| Formula | Symmetry | Functional | Starting DFT (r2SCAN) gap for G0W0 [eV] |
|---|---|---|---|
| Na2Hg2O2(O2) | P-1 | derived from DFT (r2SCAN) | 0.56 |